sulfur–tungsten neutral-atom pair in isolation, lowest electronic state found, spin-unrestricted by scalar-relativistic r²SCAN -> mean-square total spin ⟨S²⟩ at a distance of 0.6 Å 0.00, mean-square total spin ⟨S²⟩ at a distance of 0.7 Å 2.01, mean-square total spin ⟨S²⟩ at a distance of 0.8 Å 0.00, mean-square total spin ⟨S²⟩ at a distance of 0.9 Å 0.00, mean-square total spin ⟨S²⟩ at a distance of 1 Å 0.00, mean-square total spin ⟨S²⟩ at a distance of 1.1 Å 0.00
gas-phase reaction Sc(OEt)3 + H2O → Sc(OH)(OEt)2 + EtOH by ωB97M-V//PBE0-D3(BJ) (remark: not checked against measurements; the saddle lies below the separated products; the reactants first form a complex; the barrier from the reactants' complex may be much higher) -> one-step barrier height in enthalpy at 298 K with respect to the free reactants -70.3 kJ mol⁻¹, one-step Gibbs free energy barrier at 298 K and 1 bar relative to the separated reactants -18 kJ mol⁻¹, one-step Gibbs free energy barrier at 500 K and 1 bar relative to the separated reactants 18 kJ mol⁻¹, one-step Gibbs free energy barrier at 700 K and 1 bar relative to the separated reactants 53 kJ mol⁻¹
fcc Ca, r2SCAN structure by HSE06 + Boltzmann transport with a constant mean free path (remark: the same calculation in r2SCAN missed its lab check) -> apparent carrier conc. n_Hall at 295 K (from magnitude of avg. RH) 26.5 ×10²² cm⁻³, Hall mobility at 295 K divided by the mean free path in nm 0.182 cm² V⁻¹ s⁻¹
O₃* dissociation to O₂* + O* at the (111) surface of iridium by r²SCAN+rVV10//rev-vdW-DF2 (remark: not checked against measurements) -> reaction energy with each species adsorbed separately -2.34 eV